{"compound": "Al2O3/InAs(001) stack (In-terminated substrate)", "system": "O atom (bonded to 1 Al at 1.71 Å and 1 In at 2.01 Å with an angle of 140°; 0.1 Å into the InAs from the interface) in a stack", "method": "PBEsol ΔSCF on HSE06 geometries", "remark": "atoms' shifts narrowly missed their lab check; one small model of the interface; includes this model's interface dipole", "core-level O 1s binding-energy shift (relative to the mean line inside the amorphous Al2O3) [eV]": -2.06, "initial-state part of the O 1s shift (relative to the mean line inside the amorphous Al2O3) [eV]": -0.81, "final-state (screening) part of the O 1s shift (relative to the mean line inside the amorphous Al2O3) [eV]": -1.25}
{"compound": "clean Mo(110) surface", "system": "bis(ethylcyclopentadienyl)ruthenium adsorbed on a full inhibitor layer of ethanol (bound by EtOH → C2H5O* + ½ H2; 5.9 per nm²), less one molecule per cell,, 1.54 nm² cell, gas at 10 Pa", "method": "transition-state theory on optB88-vdW//r2SCAN+rVV10", "remark": "not checked against measurements; the reference layer relaxed to a lower form; with estimated vibrations", "log10 of the equilibrium fractional coverage by the intact molecule, ignoring reactions (250 °C)": -7.4}
{"compound": "a-InGaZnO (In:Ga:Zn = 2:1:2)", "system": "O atom (neighbours In at 2.09 Å (which has 5 O), In at 2.12 Å (4 O), In at 2.23 Å (6 O), In at 2.47 Å (7 O); 2.52 Å from the defect) at an O vacancy (charge 0; the missing O was bonded to 3 In; nearest metals In at 1.8 Å, In at 1.9 Å, In at 2.5 Å, In at 3.2 Å and Zn at 3.5 Å), 1 eV broadening, energy scale calibrated to ZnO's measured peak", "method": "LAK with a full core hole on r2SCAN geometries", "remark": "such values missed their lab check; a learned potential made the glass", "onset of the O K-edge absorption (where the cross-section reaches 0.25 Mb) [eV]": 531.23, "centroid of the O K-edge absorption (over 528 to 548 eV) [eV]": 538.23, "peak energy of the O K-edge absorption (1st of 3 peaks) [eV]": 533.6, "peak energy of the O K-edge absorption (2nd of 3 peaks) [eV]": 538.8, "peak energy of the O K-edge absorption (3rd of 3 peaks) [eV]": 543.5}
{"compound": "NiSi", "space_group": "Pnma", "system": "cobalt diffusing by the vacancy mechanism, on Ni's site, paired with a vacancy of Ni, axes b < a < c, rich limits set by the pure elements or spontaneous vacancies, ignoring other compounds", "method": "DFT-r2SCAN", "remark": "this method missed its lab check; diffusion in real samples may be far faster", "activation energy of diffusion with equilibrium vacancies (Ni-rich) [eV]": 4.71, "activation energy of diffusion with equilibrium vacancies (Si-rich) [eV]": 3.77}
{"compound": "monoclinic HfO2, space group P21/c, doped with strontium (3.12% of cation sites) and containing 1.56% compensating oxygen vacancies", "system": "clamped to the polar phase's (001) plane at -1% biaxial strain, in its own lowest orientation, one quasi-random Hf31SrO63 cell", "method": "HSE06 on r2SCAN+rVV10 geometries", "remark": "not checked against measurements", "highest filled level relative to the polar Pca21 film's (aligned at the anions) [eV]": -0.03, "lowest empty level relative to the polar Pca21 film's (aligned at the anions) [eV]": 0.11}
{"compound": "F_O defect in a-In-Zn-O (In/Zn = 1/3)", "system": "at an O site originally bonded to Zn at 1.99 Å, Zn at 2.02 Å, In at 2.13 Å, In at 2.30 Å", "method": "HSE06 (relaxed in HSE06)", "remark": "a learned potential made the glass; not checked against measurements; one site in one model", "transition level below conduction band (+1/-1) [eV]": -0.72}
{"compound": "N in place of O at the 180° domain wall on (010) in polar orthorhombic (Pca21) Hf0.5Zr0.5O2", "system": "with the tetragonal pattern kept and the polar layers in register, cations ordered in planes that alternate along c, at +1% biaxial strain across the polar axis, charge -1, defect at (0.25, 0.75, 0.25) of the non-polar parent's cell, 3-fold O site, one defect per 53 Å² of wall", "method": "HSE06 on r2SCAN+rVV10 geometries", "remark": "not checked against measurements; the wall slides freely from some places; the wall is held partway through a step, so it depends on the defects' spacing; uncorrected for its images' field, which can attract the wall", "binding energy to the wall (positive if they attract) [eV]": 0.172}
{"compound": "CHCHCC(ads) on Al3Ti(110) with Al termination", "method": "rev-vdW-DF2", "shortest bond from adsorbate C to surface Al [Å]": 1.96, "shortest bond from adsorbate C to surface Ti [Å]": 2.15, "longest C-C bond length within the adsorbate [Å]": 1.41, "longest C-H bond length within the adsorbate [Å]": 1.10}
{"compound": "hydroxylated α-cristobalite SiO2(101) (single silanols, 4.9 OH/nm²)", "system": "band of the O-H stretch of OH bonded to Si (2 modes per cell) at the reacting site before the step O-H* + SiMe2(NMe2)2 → O-SiMe(NMe2)2* + CH4, 1.6 nm² cell", "method": "rev-vdW-DF2", "remark": "such values missed their lab check in r2SCAN+rVV10", "harmonic wavenumber (intensity-weighted mean) [cm-1]": 3622}
{"compound": "InGaZnO4 (amorphous, low density, 4.75 g/cm³)", "system": "In atom (bonded to 5 O at 2.08 to 2.31 Å), defect-free, quenched sample 4", "method": "LAK on r2SCAN geometries", "remark": "such values missed their lab check, which had only other elements; a learned potential made the glass", "quadrupole coupling C_Q of ¹¹⁵In [MHz]": 280}
{"compound": "gas-phase reaction AgBr → Ag + Br", "method": "PBE0-D3(BJ)", "Ag-Br distance to the leaving ligand in the reactant [Å]": 2.406, "total Wiberg-Mayer bond order to the leaving ligand": 0.73, "relaxed force constant of the bond that breaks [N/m]": 158, "Bader charge on the leaving ligand in the reactant [e]": -0.49, "electronic dissociation energy to unrelaxed fragments [kJ/mol]": 282}
{"compound": "Ti-doped wurtzite Zn0.67Mg0.33O with Ti on 2.08% of cation sites and charge-compensating vacancies on 2.08% of cation sites", "system": "stress-free, one quasi-random Zn30Mg16TiO48 cell, uniform polarization reversal through the layered hexagonal structure", "method": "HSE06 on r2SCAN+rVV10 geometries", "theoretical band gap (at the transition state) [eV]": 3.20}